Simulation summary

## Mo (Im-3m, no. 229), (100) cleavage through a layer of substitutional Zr on Mo sites, 2.52 Zr atoms/nm² (1 per 4 primitive surface cells), charge-neutral supercell, cleaved between atomic layers 1.58 Å apart
r2SCAN+rVV10 on r2SCAN geometries results
remark: not checked against measurements; r2SCAN probably overstates the clean faces' magnetism
change in rigid work of separation per Zr atom relative to the pure crystal: -1.24 eV
σ_max of the rigid traction–separation curve (estimated at the r²SCAN peak position): 41.4 GPa
relative shift of the maximum traction from the pure-crystal value, estimated at the opening of maximum traction in r2SCAN: -7.2 %